Computed values

According to LDA, YScTe [P4/nmm] has a cell volume per atom of 23.3 A^3/atom.

According to r²SCAN+D3(BJ), MgAl₂SnO₆ [P3̄m1] (external pressure of 1.5 GPa) has a computed bandgap energy of 0.54 eV.

At the SevenNet-l3i5 (machine-learned potential) level, Au₄In₃Sb₃ [P3m1] shows an E_f of -0.15 eV per atom.

At the r²SCAN level, Hf₃RhMn₂Al₃ [P6̄2m] shows a bulk modulus of 123 GPa.

At the PBEsol level, Mn3AlB4 [Pmmm] (+1% biaxial strain in the (001) plane) shows a near-Fermi-level density of states (DOS, window half-width ≈ 0.2 eV) of 0.469 states/eV per atom, a spin polarization near the Fermi level of 23.44 %, a largest local spin magnetic moment μ_spin of 1.642 Bohr magnetons, an E_MCA (positive: easy axis, negative: easy plane) of 0.017 meV per atom, a MCA energy density (+ easy axis, − easy plane) of 0.326 MJ/m³ and an orbital part of the moment on the most strongly magnetic element of -0.005 Bohr magnetons.

According to vdW-DF-cx, MgZrPdCd [F4̄3m] has a near-Fermi-level density of states (DOS, window half-width ≈ 0.2 eV) of 0.513 states/eV per atom and an average v_F of 4.178 10⁵ m/s.

According to HSE06, titanium monosulfide [P6₃/mmc] has a c13 of 98.00 GPa, a c33 of 359.6 GPa, a c44 of 184.1 GPa, a Poisson's ratio (Voigt–Reuss–Hill average) of 0.256, a polycrystalline longitudinal elastic wave velocity v_l of 7.782 km/s and a polycrystalline transverse sound velocity of 4.455 km/s.

According to r²SCAN, ZnNbF₆ [Fm3̄m] (-0.5% isotropic strain within the (001) plane) has a cell volume per atom of 15.8 A^3/atom.